Calculated properties

| Compound | Space group | Case | Functional | Remark | Result |
|---|---|---|---|---|---|
| low-cristobalite SiO₂(101) with 4.9 single silanol groups per square nanometre | - | reaction O-Cu(dmap)* + HCOOH → O-Cu(O2CH)* + Hdmap (co-reactant's ligand exchange; following O-H* + Cu(dmap)2 → O-Cu(dmap)* + Hdmap; the grafted Cu is bonded to one O and one OH of the surface; dmap = 1-dimethylamino-2-propoxo), lateral cell area of 1.63 nm² | r²SCAN+rVV10 | the reference surface relaxed to a lower form | transition-state Bader charge of the reacting Cu atom 1.16 e; transition-state Bader charge of the reacting N atom -1.03 e; transition-state Bader charge of the reacting H atom 0.65 e |
| trigonal Ni₂Al₃ | P3̄m1 | bromine trapped by the aluminum vacancy, most stable of the nonequivalent Al vacancy sites | PBEsol on rescaled r²SCAN geometries | not checked against measurements; the lowest interstitial has a host atom off its site, which may take a high barrier to reach; includes the vacancy's move to another kind of site | log₁₀(N_vac/N_host) for a trapped Br fraction of 0.5 at T = 100 °C -45.7; log₁₀(N_vac/N_host) for a trapped Br fraction of 0.5 at T = 400 °C -25.5; log₁₀(N_vac/N_host) for a trapped Br fraction of 0.5 at T = 800 °C -16.1 |
| adsorbed BCl₃ on a bare monoclinic WO₃ (001) surface | - | molecular adsorbate, areal density 0.92 nm⁻² | rev-vdW-DF2//r²SCAN+rVV10 | not checked against measurements | adsorption energy (negative if bound) -0.84 eV |
| dissociation of adsorbed SiCl₃F into adsorbed SiCl₃ and F on the Si/Ti-terminated Ti₅Si₃(0001) surface | - | - | RPBE//rev-vdW-DF2 | not checked against measurements; the program warned about an electronic state | surface reaction energy ΔE, each adsorbate in its own cell -1.53 eV |
| NH₃* + F* → NH₂* + HF* on Ir(100) | - | - | harmonic transition-state theory on RPBE//rev-vdW-DF2 | - | common logarithm of the rate constant of the back reaction in s⁻¹ per site, at 300 °C and unit coverages 3.3 |
| Si0.5Ge0.5(100), with OH on each dimer's Si and H on its Ge, on alternate sides of the row | - | surface O atom (bonded to Si, and to Si of the adsorbate; level with the adsorbate-free surface's top heavy atom) beside the adsorbed product of the step O-H* + Si2Cl6 → O-Si(SiCl3)Cl2* + HCl (SiCl3 = trichlorosilyl), coverage 0.82 per nm² | r²SCAN ΔSCF on r²SCAN+rVV10 geometries | its lab check passed, but had no case like this; one random arrangement of the alloy; the product may have lower forms | EB(O 1s) (adsorbate-free surface E_vac = 0, calibrated to one experimental line) 536.46 eV |
| monoclinic zirconium oxide | - | Cl-C pair (Cl_O–C_O), charge-state-specific ground-state geometry | DD-r²SCAN | not checked against measurements | relaxation volume in charge state -2 with the Fermi level at the valence band maximum 12.5 Å³; defect relaxation volume in charge state -2 at EF = E_CBM 11.9 Å³ |
| gaseous Nb(SH)4 | - | name: tetrakis(sulfanyl)niobium | binary-encounter-Bethe (BEB) theory on G0W0 levels//ωB97X-D3(BJ) | not checked against measurements | total electron-impact ionization cross section Q_ion(50 eV) 22.3 Å²; total electron-impact ionization cross section Q_ion(70 eV) 22.5 Å²; total electron-impact ionization cross section Q_ion(100 eV) 21.0 Å²; total electron-impact ionization cross section Q_ion(200 eV) 15.7 Å²; total electron-impact ionization cross section Q_ion(500 eV) 8.82 Å²; total electron-impact ionization cross section Q_ion(1000 eV) 5.24 Å² |
| CH₃ adsorbed on the Ru(101̄5) surface with 1.8 preadsorbed acetylacetonate ligands per nm² | - | 1.69 nm² cell, acac: acetylacetonate | optB88-vdW//rev-vdW-DF2 | the same calculation in rev-vdW-DF2 missed its lab check on clean surfaces | adsorption energy E_ads (negative = bound) -2.55 eV |
| C interstitial near the Al₂O₃/4H-SiC(0001) interface | - | 1.0 Å into the amorphous Al2O3 from interface 1, the Si face, (0001), of 4H-SiC against Al2O3, bonded to 1 O + 1 Si at charge +2, bonded to 1 Al + 1 H + 1 O + 1 Si at charge -2 | r2SCAN | one site in one model; includes a wider rearrangement of the stack; the defect moves or rebonds away from this site; the same calculation in HSE06 missed its lab check | trap energy ET − EV for the 0/-1 transition, with EV of 4H-SiC 1.73 eV |
| CoCp2 adsorbed on Si(111), with one CH3 on each top Si atom | - | coverage 0.87 per nm², intact | RPBE-D3//r²SCAN+rVV10 | not checked against measurements | adsorption energy (negative if bound) -0.36 eV |
| 4H-SiC (P63mc) doped with vanadium to 1.3×10²¹ cm⁻³ (2.78% of the silicon sites) | - | dopants: neutral and periodic, site: quasi-cubic, neighbors: 4 C, lattice: undoped r2SCAN, site symmetry: m, SOC: off | LAK on r²SCAN geometries | not checked against measurements; another form is close in energy, and other methods may prefer it | calculated ⟨E⟩ − Ev of the minority-spin impurity band in the bandgap 2.76 eV; calculated onset of the impurity band in the gap (minority spin, VBM set to zero) 2.64 eV; calculated energy above Ev of the top of the minority-spin impurity band in the band gap 2.84 eV; occupancy of the minority-spin in-gap impurity band 0.0 %; projection of the spin-down (minority) in-gap impurity band onto the V atom 85 %; fraction of the minority-spin in-gap impurity band localized on the nearest neighbors of V 2 % |